{"formula": "Ba4SrMo3O12", "sg": "Immm", "xc": "HSE06 hybrid DFT", "theoretical band gap [eV]": 0.78}
{"formula": "Sc4MgAgAl2", "sg": "R-3m", "xc": "r2SCAN meta-GGA", "field gradient Vzz (Mg) [×10²¹ V/m²]": -0.32, "field gradient's asymmetry (Mg)": 0.00, "quadrupole coupling size (Mg) [MHz]": 1.56, "highest NQR line (Mg) [MHz]": 0.467, "field gradient Vzz (Ag) [×10²¹ V/m²]": 2.14, "field gradient's asymmetry (Ag)": 0.00}
{"formula": "LiY3Si2O8F2", "sg": "C2/c", "xc": "r2SCAN meta-GGA", "electrons per atom (filled shells, F 2p)": 5.6, "band centre from the valence band top (filled shells, F 2p) [eV]": -3.29}
{"formula": "V4P2N", "sg": "Pbam", "xc": "r2SCAN meta-GGA", "reflectance (450 nm) [%]": 52, "reflectance (550 nm) [%]": 57, "reflectance (633 nm) [%]": 59, "reflectance (650 nm) [%]": 59}